| compound | symmetry | functional | compression modulus [GPa] |
|---|---|---|---|
| orthorhombic Ga₄Al₄P₅As₃ | Pmm2, #25 | GFN1-xTB (tight binding) | 58 |